First-principles data

At the MACE-MPA-0 (machine-learned potential) level, Ca2Al3GaSe8 (Pm, monoclinic) shows a heat of formation of -1.17 eV/atom.
At the OFR2 level, MgSn2Se2Te (Fmm2, orthorhombic) shows a heat of formation of -0.58 eV/atom.
According to r2SCAN+SOC, Zn7Al3 (C2/m, monoclinic) (remark: doubtful: it includes the strain energy of another functional's geometry) has a heat of formation of 0.04 eV/atom.
According to optB88-vdW, Ti5Ir6Al (Immm, orthorhombic) (remark: doubtful: it includes the strain energy of another functional's geometry) has a heat of formation of -0.94 eV/atom.
At the r2SCAN+D3(BJ) level, C26H10N4O4 (P-1, triclinic) shows a heat of formation of 0.03 eV/atom.
At the GGA-PBEsol level, MoAu8 (I4/mmm, tetragonal) shows a heat of formation of 0.17 eV/atom.
At the SCAN+rVV10 level, Li2SrAsP (I4mm, tetragonal) shows a heat of formation of -0.98 eV/atom.
At the SCAN level, VRu2Zn (Fm-3m, cubic) shows a heat of formation of -0.32 eV/atom.